Simulation summary

- *CH₃CH(CH₃)OH → *CH₃CH(CH₃)O + *H on CH₂CHCHCH₂*-precovered Ru(0001), 2.0 CH₂CHCHCH₂* nm⁻², 1.02 nm² of surface per periodic cell: harmonic transition-state theory on rev-vdW-DF2 (remark: this method missed its lab check on clean surfaces' barriers; may be too fast, as any rise to the separated fragments isn't counted) log10 of the forward rate constant in s⁻¹ (200 °C) 9.4, log10 of the forward rate constant in s⁻¹ (300 °C) 10.1, log10 of the forward rate constant in s⁻¹ (400 °C) 10.5